r2SCAN predicts that the (11-20) surface of Zr6RuBi2 in P-62m has a surface energy of 1.33 J/m2.

HSE06 predicts that Ho2TeSe2 in No. 71 (remark: 4f levels left out) has a calculated band gap of 2.14 eV.

r2SCAN gives TiFe6Al6 in No. 71 a bulk modulus of 137 GPa.

r2SCAN predicts that YMg4Pd in No. 63 has a volume of 22.7 Å³/atom.

r2SCAN+D4 predicts that MoTeS in P-3m1 has a formation energy of -0.58 eV/atom.

r2SCAN+rVV10 gives BiCuP2S6 in No. 148 a bulk modulus of 29 GPa.

AMSET without the carriers' screening of phonons (r2SCAN's bands fitted to HSE06's, with spin-orbit coupling) gives BiIn2GaS6 in No. 11 a share of polar phonons in the pure crystal's scattering of electrons at 900 K of 96 %, a ratio of the best axis's peak power factor with electrons at 900 K by AMSET to the worst axis's at that doping of 12.6, a peak power factor with electrons at 900 K by AMSET along the best axis of 7.1 μW/(cm K²), a conductivity with 10¹⁹ electrons per cm³ at 900 K by AMSET of 5 S/cm and a mobility with 10¹⁹ electrons per cm³ at 900 K by AMSET of 3 cm²/(V s).

r2SCAN gives RbLuMgS3 in No. 63 a magnetic moment of 0.00 μB/atom.

HSE06 gives zinc-blende Ge0.5Si0.5 a lattice thermal conductivity in its best direction at 300 K by the Boltzmann equation in HSE06 of 136.17 W/(m K).

r2SCAN, from the elastic constants predicts that Zn2InPN4 in No. 31 has a longitudinal sound speed of a polycrystal of 7.06 km/s, a shear sound speed of a polycrystal of 3.85 km/s and a Debye temperature from the elastic constants of 564 K.

r2SCAN predicts that an α-AgGaO2(01-12) slab has a surface energy of 0.82 J/m2.

r2SCAN+rVV10 predicts that CsBSe3 in P21/c has a density of 4.48 g/cm³, an energy above competing phases of -11 meV/atom and a cohesive energy of 3.73 eV/atom.

HSE06 gives SrMoO4 in No. 12 a magnetic moment of 0.00 μB/atom.

When HfAl3 (I4/mmm) is measured, the density is 6.31 g/cm³ (X-ray). rev-vdW-DF2 gives D023 HfAl3 in I4/mmm a density of 6.33 g/cm³, an energy above competing phases of -67 meV/atom and a states at Fermi level of 0.29 per eV per atom.

r2SCAN+rVV10 predicts that Ba3AlP3 in No. 64 has a bulk modulus of 45 GPa.

r2SCAN+rVV10 gives VTe2 in No. 187 a density of 6.52 g/cm³, an energy above competing phases of 138 meV/atom, a cohesive energy of 3.72 eV/atom and a states at Fermi level of 0.19 per eV per atom.